## Zr5Se3S [Cm]
DFT (PBEsol) results
formation energy from the elements: -1.27 eV atom⁻¹

## TiMoGe4 [F222]
r2SCAN meta-GGA results
atomic volume: 15.5 Å3/atom

## SrCa3Ge2 [Pmc2_1], (110) surface plane, film thickness 8.5 Å
r²SCAN+D3(BJ)-ATM results
CBM depth below vacuum: 2.15 eV

## U2Ru2Sn [P4/mbm]
r²SCAN+SOC results
density of states within about 0.4 eV of the Fermi energy: 1.669 states/eV per atom

## Sc6In2N [Fm-3m], (111) surface plane, film thickness 20.6 Å
DFT (PBEsol) results
density of states within about 0.2 eV of the Fermi energy: 1.007 states/eV per atom

## Mg2YPt9 [P4/mmm], In(Mg), 1 in every 4 substituted
PET-MAD-S 1.6 (machine-learned potential) results
substitution energy: 0.68 eV

## Cu2ZnSnSe4 [I-42m], Sb substituting for Sn, 1 in 4
DFT-LDA results
remark: doubtful: it includes the strain energy of another functional's geometry
substitution energy: 1.06 eV

## Sc2TiB6 [P-31m], Hf substituting for Sc, 1 in 12
DFT (PBEsol) results
density of states within about 0.4 eV of the Fermi energy: 0.254 states/eV per atom

## MgPb2SSe2 [Imm2], (010) surface plane, film thickness 5.9 Å
HISS results
CBM depth below vacuum: 2.99 eV

## HfVF6 [Fm-3m], Cl substituting for F, 4.17% Cl
DFT (PBEsol) results
total spin moment ms of the cell: 12 μB
maximum spin magnetic moment on a single atom: 2.303 μB

## Y4RhAl [F-43m], Ag(Rh), 1 in every 4 substituted
r2SCAN meta-GGA results
density of states within about 0.4 eV of the Fermi energy: 0.847 states/eV per atom

## Ca2OS [Pmmn]
r2SCAN meta-GGA results
atomic volume: 19.3 Å3/atom

## Ba5CaMg4 [P4/mmm], (101) surface, 8.4 Å film
r2SCAN meta-GGA results
specific surface energy: 0.49 J/m^2

## AgPtCu10 [I4/mmm]
r2SCAN meta-GGA results
atomic volume: 12.3 Å3/atom

## TiS [P63/mmc], Zr substituting for Ti, 1 in 18
DFT-LDA results
remark: doubtful: it includes the strain energy of another functional's geometry
substitution energy: 0.05 eV

## Ga6P2As3Sb [Cm], (010) surface plane, film thickness 17.9 Å
HSE06 hybrid DFT results
specific surface energy: 0.60 J/m^2